Simulation summary

zircon-type ZrSiO₄, N-on-O substitution / r2SCAN, against HSE06's band edges / donor ionization energy ΔE_D from the conduction band edge 5.08 eV / E_A − E_V 2.52 eV / depth of the deepest N level 2.52 eV
1T-FeTe₂ / r2SCAN+rVV10 / formation enthalpy -0.03 eV per atom [observed: FeTe2 (Pnnm): formation enthalpy -17.2 kcal/mol (298 K)]
Tc3Ge [P63/mmc] / r2SCAN / cell volume per atom 14.2 Å³/atom
orthorhombic PbInPtPd [#63] / PBEsol / cell volume per atom 19.2 Å³/atom